DFT results

At the PBEsol on HSE06 geometries level, O at the N position neighboring an Al-site vacancy in wurtzite AlN (P6₃mc) (charge +1, spin 3/2, about Cs symmetry, nucleus: Al with 4 N at 1.87 to 1.88 Å, 1.88 Å from the atom with the most spin, mean of 2 alike, the lower in isotropic coupling's size of 2 such) (remark: a state with opposed spins is lower; the ground state is unsure; the isotropic part lacks core polarization) shows an isotropic ²⁷Al hyperfine coupling a of -8.20 MHz and an axial ²⁷Al hyperfine coupling b (A∥ = a + 2b) of 0.35 MHz.
According to r²SCAN on HSE06 geometries, Mg at the Al position neighboring an Al-site vacancy in alpha-Al₂O₃ (R3̄c) (charge -1, spin 1/2, about C1 symmetry, nucleus: Al with 6 O at 1.85 to 1.96 Å, 3.98 Å from the atom with the most spin) (remark: the ground state is unsure; the isotropic part lacks core polarization) has an isotropic ²⁷Al hyperfine coupling a of 5.31 MHz and an axial ²⁷Al hyperfine coupling b (A∥ = a + 2b) of 1.96 MHz.